r2SCAN meta-GGA gives CdP2H in C2/c an average volume per atom of 17.9 Å³ per atom.
r2SCAN meta-GGA gives a (113)-oriented surface of W4Ni2Rh3Ir7 in P-4m2, no. 115 (ISPIN = 1) a specific surface energy of 2.76 J/m².
r2SCAN+D4 predicts that matlockite-type bismuth(III) oxyiodide has an interlayer sliding barrier of 3.93 meV/Å².
r2SCAN meta-GGA gives ordered Mg0.5Cd0.5Ti18Si8N9 in P-6m2, no. 187 a calculated E_g of 0.00 eV.
r2SCAN meta-GGA predicts that the (112) surface of LaAlBr6 in Pnna has a specific surface energy of 0.13 J/m².
r2SCAN meta-GGA predicts that LiMgMo2N4 in P-3m1, no. 164 has an average volume per atom of 9.6 Å³ per atom.
r2SCAN meta-GGA gives Y6ThSe8 in Cmmm, no. 65 a total magnetic moment per atom of 0.00 Bohr magnetons per atom.
r2SCAN meta-GGA gives a (112)-oriented surface of Ba4ZnO in P4/nmm, no. 129 a specific surface energy of 0.31 J/m².